Calculated properties

- SnSiO4 (Cc): r2SCAN formation energy -2.23 eV/atom
- LiMg2InSe4 (Ama2): PBEsol formation energy -1.01 eV/atom
- double perovskite Ca2CoTeO6, neutral antisite Ca on the Co sublattice, pure-element reservoirs, 40-atom supercell: r2SCAN+rVV10 formation energy -4.15 eV
- tetragonal Zr2TiNb2N5 (I4mm), (110) surface plane, 4.4 Å thick film: HSE12s work function 2.74 eV
- orthorhombic ScZrCu10 (Pmmm), neutral Cu vacancy (site 4 of 5), pure-element reservoirs, 24-atom supercell: PET-OMAD-S (machine-learned potential) formation energy 1.26 eV
- Ta5Mo2 (C2/m): HSE06 density of states within about 0.2 eV of the Fermi level 0.696 states/eV per atom
- monoclinic Y3Al2S6 (C2/m): HSE03 calculated band gap 0.00 eV
- monoclinic MgCdSSe (Cm), Na substituting for Mg (next to 1 S and 3 Se), 1 out of 8: PBEsol (remark: doubtful: the moment doesn't fit the electron count, so bands are partly filled on this k-mesh) net spin moment of the cell 0.781 μB, largest spin moment on one atom 0.189 μB
- rhombohedral BaMgPdAl (R3m), Pb substituting for Al, 1 out of 8: r2SCAN substitution energy -0.17 eV
- PrCu2Si2 (I4/mmm): PBEsol net magnetic moment 0.40 μB/atom
- tetragonal SrBe2N2 (I4/mcm): LDA (remark: doubtful: it includes the strain energy of another functional's geometry) formation energy -1.29 eV/atom
- orthorhombic GaSF (Pnnm), P substituting for S, 1 out of 8: HSE06+D3 calculated widest gap near the Fermi level 2.285 eV, calculated gap between filled and empty levels 2.285 eV, net spin moment of the cell 1 μB, largest spin moment on one atom 0.405 μB
- BiNbO4 (P-1), Sr substituting for Bi (6-fold site), 1 in 4: r2SCAN net spin moment of the cell 1 μB, largest spin moment on one atom 0.179 μB
- monoclinic Zr3NbCo8 (Cm): HSE12s density of states within about 0.4 eV of the Fermi level 0.737 states/eV per atom
- monoclinic Hf3BSe3 (P21/m), (010) surface plane, 8.9 Å thick film: HSE06 work function 4.88 eV
- monoclinic RuFeTe4 (P2/m), I substituting for Te (3-fold site), 1 out of 16: PBEsol calculated gap between filled and empty levels 0.000 eV